Computed values

HSE06 with r2SCAN's spin-orbit shift predicts that a bilayer with tin disulfide on top of bismuth telluride has a theoretical energy gap of the top layer of 2.46 eV. HSE06 with r2SCAN's spin-orbit shift predicts that a bilayer with SiH on top of bismuth tellurochloride (remark: unreliable, as it has next to no gap) has a theoretical energy gap of the top layer of 2.91 eV.